r2SCAN+rVV10 run on K2TeSe3 [P21/c] finished: shear modulus = 6 GPa, Young's modulus = 16 GPa
r2SCAN meta-GGA run on monoclinic Th2Zr3Si4 [P2_1/c] finished: shear modulus = 76 GPa, Young's modulus = 188 GPa
r2SCAN+rVV10 run on trigonal SrAlSiH [P3m1] finished: shear modulus = 46 GPa, Young's modulus = 108 GPa
r2SCAN meta-GGA run on triclinic Ga7WSi8O28 [P1] finished: shear modulus = 67 GPa, Young's modulus = 171 GPa
r2SCAN+U run on triclinic Sr14Fe14O39 [P1] finished: shear modulus = 78 GPa, Young's modulus = 197 GPa
r2SCAN+rVV10 run on BaAu2S2 [I41/amd] finished: shear modulus = 11 GPa, Young's modulus = 30 GPa
r2SCAN+rVV10 run on Rb2Pb2Se3 [P21/c] finished: shear modulus = 9 GPa, Young's modulus = 23 GPa
r2SCAN+rVV10 run on Sc2Te [Pnma] finished: shear modulus = 44 GPa, Young's modulus = 110 GPa
r2SCAN meta-GGA run on orthorhombic HfTiTa2B4 [Pmm2] finished: shear modulus = 197 GPa, Young's modulus = 467 GPa
r2SCAN meta-GGA run on orthorhombic Ca3Pd2AsP2 [Cmcm] finished: shear modulus = 41 GPa, Young's modulus = 104 GPa
r2SCAN meta-GGA run on monoclinic Ag24ReP23S24 [Cm] finished: shear modulus = 18 GPa, Young's modulus = 49 GPa
r2SCAN+rVV10 run on orthorhombic HfZr2N [Cmc2_1] finished: shear modulus = 80 GPa, Young's modulus = 202 GPa